Ru(tmm)(CO)3 adsorbed on Al-terminated RuAl(100), tmm: trimethylenemethane
functional: r2SCAN+rVV10//rev-vdW-DF2
remark: the same calculation in rev-vdW-DF2 missed its lab check on binding energies
ΔG of adsorption at 200 °C and a pressure of 10 Pa, harmonic adsorbate model: -0.18 eV
ΔG of adsorption at 300 °C and a pressure of 10 Pa, harmonic adsorbate model: 0.11 eV
ΔG of adsorption at 400 °C and a pressure of 10 Pa, harmonic adsorbate model: 0.39 eV

GaInO₄Zn (No. 10), Hᵢ-N_O pair, row-type Ga/Zn arrangement, net charge: 0, defect symmetry: Cs
functional: RPBE at r2SCAN's lattice
d(H···O) from the defect H to the closest acceptor it faces: 2.033 Å
N–H bond length at the defect: 1.020 Å

gas-phase reaction Sn(iPr)(NMe2)3 + HF → SnF(NMe2)3 + C3H8
functional: CCSD(T)//PBE0-D3(BJ)
remark: not checked against measurements; the barrier from the reactants' complex may be much higher
enthalpy of activation at 298 K (one step, relative to separated reactants): 98.9 kJ mol⁻¹

YF₃(010), reaction Y* + F* + HCl(g) → YCl* + HF(g) at a top Y atom (originally bonded to 8 F), 1.66 nm² surface cell
functional: rev-vdW-DF2//r2SCAN+rVV10
remark: not checked against measurements
ligand-uptake reaction energy: 0.16 eV

bare Mo(110), C atom (bonded to 3 H and N; one of 6 alike) of intact adsorbed ZrCp(NMe2)3, coverage 0.89 per nm²
functional: r2SCAN ΔSCF on r2SCAN+rVV10 geometries
remark: not checked against measurements
ΔEB(C 1s) relative to C bound to 3 H and N in CpZr(NMe2)3 vapor, vacuum-referenced by adding the adsorbate-free surface's work function: -0.35 eV
initial-state part of the C 1s shift (relative to C bonded to 3 H and N in gaseous ZrCp(NMe2)3, after adding the adsorbate-free surface's work function): 2.21 eV
final-state (screening) part of the C 1s shift (relative to C bonded to 3 H and N in gaseous ZrCp(NMe2)3, after adding the adsorbate-free surface's work function): -2.56 eV

Al3Sc (Pm-3m), dissolved Ti, rich limits set by the pure elements or spontaneous vacancies, ignoring other compounds
functional: optB86b-vdW on r2SCAN geometries
remark: the same calculation in r2SCAN missed its lab check; this route is in doubt
activation energy for Al-vacancy-mediated diffusion at equilibrium under Al-rich conditions, referenced to the most stable site: 4.74 eV
equilibrium activation energy for diffusion by the Al vacancy mechanism, relative to its most stable site (Sc-rich limit): 1.90 eV

Ir(acac)3* → Ir(acac)2* + acac* on Ir(111), acac: acetylacetonate
functional: RPBE//rev-vdW-DF2
remark: this method puts whole depositions too far uphill
reaction energy at infinite separation of the adsorbed species: -0.46 eV

monoclinic HfO2 (P21/c), P on Hf's site, net spin 0 μB at charge +1 and 1 μB at charge 0, in a metastable form at charge 0
functional: HISS
remark: one charge is never the lowest (negative U); the host also self-traps holes; such values missed their lab check
vertical emission energy for recombination of a valence band hole with the defect in charge state 0: 4.46 eV

densified amorphous SiO2, reaction Si-O + H2O → Si-OH + H-O of one molecule with one Si-O bond, at one 1.62 Å bond picked as typical, with the attacked Si bonded to 4 O, and the leaving O to 2 Si at an angle of 137° to the bond
functional: rev-vdW-DF2 on r2SCAN+rVV10 geometries
remark: the same calculation in r2SCAN+rVV10 missed its lab check on reaction energies; the glass is a bond-switching model; other bonds change too; the attacked bond doesn't fully break
energy of reaction from the separated gas molecule and glass, negative when energetically favored: 0.89 eV

N₂OSi₂ (No. 36), Hᵢ-C_N pair, charge -1, spin 1/2, about C1 symmetry, nucleus: Si with 1 O at 1.64 Å, 2 N at 1.73 to 1.74 Å and 1 C at 1.77 Å, 2.21 Å from the atom with the most spin
functional: PBEsol on HSE06 geometries
remark: this charge is never the stable one
Voronoi spin population of the atom: 0.004 electrons

TaN (P-6m2), free-standing 1.78 nm thick (10-10) film, 14 atomic layers, unlike faces with the top one Ta-terminated, 300 K, current along [0001]
functional: PBEsol on rescaled r2SCAN geometries
remark: not checked against measurements
ballistic conductance per unit width for a Fermi level shift of -0.2 eV: 9.30 G₀/nm
ballistic conductance per unit width for a Fermi level shift of -0.1 eV: 9.70 G₀/nm
ballistic conductance per unit width for a Fermi level shift of +0.1 eV: 5.42 G₀/nm
ballistic conductance per unit width for a Fermi level shift of +0.2 eV: 4.32 G₀/nm

amorphous mixed oxide of indium, gallium and zinc in the atomic proportions 5:1:6, O atom (bonded to 1 In, 1 Ga and 2 Zn; 3.79 Å from the defect) at interstitial H (charge +1; as a hydroxyl; nearest metals Zn at 2.6 Å, Ga at 2.7 Å, Zn at 2.8 Å, Zn at 2.8 Å and In at 2.9 Å)
functional: HSE06 on r2SCAN geometries
remark: such values missed their lab check; a learned potential made the glass
C_Q(¹⁷O): -1.93 MHz